DFT results

[one-shot HSE06 on r2SCAN+rVV10 orbitals and geometries] a free-standing (100) film of 6 cation layers cut from antipolar orthorhombic (Pbca) HfO2, indexed on a 10.0 × 5.2 × 5.0 Å cell, with 2 NH3 taken up on each face per 26 Å² cell (remark: not checked against measurements; sensitive to the arrangement of H; the k-mesh can miss a band edge): mean IE of the two faces = 5.53 eV